Ba2Ag2PBi in P-6m2; r²SCAN+D3(BJ) (remark: doubtful); density of states N(E) averaged over approximately E_F ± 0.2 eV 0.046 states/eV per atom
SnCdO2, two-dimensional crystal; GGA-PBE; mean in-plane stiffness (2D Young's modulus) 18.89 N/m
HZO in P-4m2, +1.2% uniaxial strain parallel to [001]; revPBE; calculated bandgap energy 4.3 eV
AlBP2, two-dimensional crystal; GGA-PBE; mean in-plane stiffness (2D Young's modulus) 82.88 N/m
AgCu2Al in Cmmm; GGA-PBE; ΔE_f -0.1 eV per atom
Hf3Si3N8 in R3; GGA-PBE; calculated minimum direct band gap 2.767 eV
SiGe in P63/mmc; SCAN (remark: doubtful); density of states N(E) averaged over approximately E_F ± 0.2 eV 0.326 states/eV per atom
Al4SbPAs2 in Pm, +1.5% uniaxial strain along [001]; GGA-PBEsol; calculated bandgap energy 0.5 eV